DFT-r2SCAN predicts that a Si₂Ge-back-bonded Ge dangling bond near the interface of SiO$_{2}$ with strain-free Si$_{0.5}$Ge$_{0.5}$(001) (0.9 Å into the Si0.5Ge0.5 from interface 1, total charge 0, reaction: Ge• + HCl → Ge-Cl + H) (remark: one path at one site in one model; the released atom ends up bonded, not free; an end point may not be fully relaxed; the path dips below its start; not checked against measurements) has an initial-state energy, E$_{IS}$, with the lone neutral dangling bond and HCl in the gas phase as the energy zero of 0.81 eV.
LC-ωPBE gives a Si DB backed by three Si atoms near the Si(001)/HfSiO$_{4}$ interface (0.5 Å into the Si from interface 2, the lower (001) face of Si against HfSiO4, total charge 0, reaction: Si• + HCl → Si-Cl + H) (remark: one path at one site in one model; the released atom ends up bonded, not free; not checked against measurements) an initial-state energy, E$_{IS}$, with the lone neutral dangling bond and HCl in the gas phase as the energy zero of 0.43 eV and an E$_{FS}$ relative to neutral DB + HCl(g) of -1.11 eV.
DFT-HSE06 gives a Si dangling bond backed by O_2Ge in the interface region of SiO$_{2}$ on the Ge(001) substrate (1.1 Å into the amorphous SiO2 from interface 2, total charge 0, reaction: Si• + HCl → Si-Cl + H) (remark: one path at one site in one model; not checked against measurements) an initial-state energy, E$_{IS}$, with the lone neutral dangling bond and HCl in the gas phase as the energy zero of 0.69 eV, a transition-state energy, E$_{TS}$, with the bare neutral dangling bond and HCl in the gas phase as the energy zero of 0.96 eV and a reaction energy referenced to isolated reactants, with the products fully separated of 0.28 eV.